First-principles data

r²SCAN predicts that the (001) cubic palladium ditelluride surface (space group Pa-3) (film thickness 16.7 Å) has a workfunction of 4.7 eV.
LDA predicts that a Sb substitutional on Te (Sb<sub>Te</sub>) in a sheet of tungsten ditelluride (in-plane strain ε<sub>xx</sub> = ε<sub>yy</sub> = +1%, 4.17% Sb) (remark: doubtful) has a workfunction of 4.8 eV.
PBE gives the (010) surface of TiPtSi (space group Pnma) (7.6 Å film) a workfunction of 4.6 eV.
r²SCAN gives the (11-20) hexagonal AgRu surface (space group P-6m2) (film thickness 8.1 Å) a workfunction of 4.3 eV.